Computed values

According to ωB97X-D3(BJ), the product complex of the gas-phase ligand exchange TiCpCl3 + AlH3 → TiHCl3 + AlH2Cp (total electron spin 0) has a Ti-C distance (bond that the reaction breaks) of 3.10 Å, a Ti-C Mayer bond order (bond that the reaction breaks) of 0.06, a Al-H distance (bond that the reaction breaks) of 1.76 Å, a Al-H Mayer bond order (bond that the reaction breaks) of 0.39, a Ti-H distance (bond that the reaction forms) of 1.76 Å and a Ti-H Mayer bond order (bond that the reaction forms) of 0.56.
At the ωB97X-D3(BJ) level, an intermediate of the gas-phase protolysis Ti(CH3)2Cp2 + HI → Ti(CH3)Cp2I + CH4 (on the singlet surface, old Ti-C bond retained and new H-C bond formed, other reacting bonds absent) shows a Ti-C distance (bond that the reaction breaks) of 2.53 Å, a Ti-C Mayer bond order (bond that the reaction breaks) of 0.43, a H-I distance (bond that the reaction breaks) of 2.69 Å, a H-I Mayer bond order (bond that the reaction breaks) of 0.15, a Ti-I distance (bond that the reaction forms) of 4.13 Å and a Ti-I Mayer bond order (bond that the reaction forms) of 0.21.